{"formula": "clean (110) surface of molybdenum", "case": "Mo atom (in ClMoO; bonded to O and Cl, and to 3 Mo of the surface) of reacted MoOCl4 (split into ClMoO (on Mo) and 3 × Cl (on Mo)), coverage 0.89 per nm²", "xc": "r²SCAN ΔSCF on r²SCAN+rVV10 geometries", "remark": "its lab check passed, but had no case like this; other products may be lower; less sure for a transition metal in a compound", "core-level Mo 3d5/2 binding energy (from the Fermi level, calibrated to one measured line) [eV]": 227.49, "core-level Mo 3d5/2 binding-energy shift (relative to the substrate's own line) [eV]": -0.40, "initial-state part of the Mo 3d5/2 shift (relative to the substrate's own line) [eV]": -0.17, "final-state (screening) part of the Mo 3d5/2 shift (relative to the substrate's own line) [eV]": -0.23}